Calculated properties

A cadmium-for-tin substitution (Cd_Sn) in Ruddlesden-Popper barium orthostannate (1-in-5 replacement) was studied in LDA, where its total magnetization of the cell equals 1.999 μ_B and its highest spin magnetic moment among all atomic sites equals 0.244 μ_B.
Within r2SCAN, PtSbAs (space group P2_13, No. 198) is found to have a cell volume per atom of 20.4 Å3/atom.
Ni3AgAl4 (space group Im-3m, No. 229) was studied in r²SCAN+rVV10, where its density of states N(E) averaged over approximately E_F ± 0.4 eV equals 0.359 states/eV per atom and its enthalpy of mixing ΔH_mix from the Pm-3m end members NiAl and AgAl equals 59.97 meV per atom.
Within r²SCAN+D3(BJ), CdAt2 (space group R-3m, No. 166) is found to have a formation energy of -0.79 eV atom⁻¹.